(10-10)-oriented Sc₃NiAl₅ surface (space group P-62m, hexagonal), 17.3 Å thick film / SevenNet-l3i5 (machine-learned potential) / surface energy 1.26 J/m2
CuNiAl₄Ru₄ (space group P4/m, tetragonal) / LDA (remark: doubtful: it includes the strain energy of another functional's geometry) / energy of mixing from CuAl2Ru2 and NiAl2Ru2 in the P4/m structure -3.835 meV/atom
Sc7In (space group Fm-3m), neutral In-on-Sc antisite (next to 2 In and 10 Sc), 32-atom cell, Sc-rich / optB88-vdW (remark: doubtful: it includes the strain energy of another functional's geometry) / defect formation energy 0.22 eV
(111)-oriented Cr₂Pt₆B surface (space group Fm-3m, cubic), 18.4 Å thick film / PBEsol / mean distance to the nearest neighbour 2.225 Å / distance between the film's outermost nuclei 16.20 Å / shortest distance between two atoms 2.050 Å
(110)-oriented TaMo₂ surface (space group P4/mmm, tetragonal), 9.0 Å thick film / WC / work function 4.31 eV
beta-TeO₃, tungsten substitutional on tellurium, site fraction 1/8 / HSE06 / lattice constant a 4.982 Å / lattice constant c 13.00 Å / mean distance from the doped site to its 6 nearest neighbours 1.889 Å / change in volume per atom 1.405 %
ordered Ba₀.₇₅Ca₀.₂₅ (space group Fm-3m, cubic), neutral calcium vacancy, Ba-rich limit, 32-atom supercell / HSE06 (remark: doubtful: it includes the strain energy of another functional's geometry) / defect formation energy 1.09 eV
Pt5Se7Te3 (space group P3m1), neutral Pt vacancy (site 2 of 5), 45-atom cell / r2SCAN+D3(BJ) / density of states within about 0.4 eV of the Fermi level 0.277 states/eV per atom
ScAu₂Zn₂Ga (space group P-3m1, trigonal) / r2SCAN+SOC (remark: doubtful: it includes the strain energy of another functional's geometry) / energy of formation -0.45 eV/atom
Ba2ZrGeO6 (space group Fm-3m), neutral Cu interstitial, 40-atom cell / AM05+U (remark: doubtful) / net spin moment of the cell 0.004 μB / largest spin moment on one atom 0.000 μB
MoNi2Al (space group P4/mmm), (110) surface, 3.8 Å film / PBEsol+DMFT / calculated band gap 0.00 eV
Hf₃Zr₃Ti₂N₈ (space group Cm, monoclinic), neutral nitrogen interstitial, 48-atom supercell / r²SCAN / density of states within about 0.4 eV of the Fermi level 0.324 states/eV per atom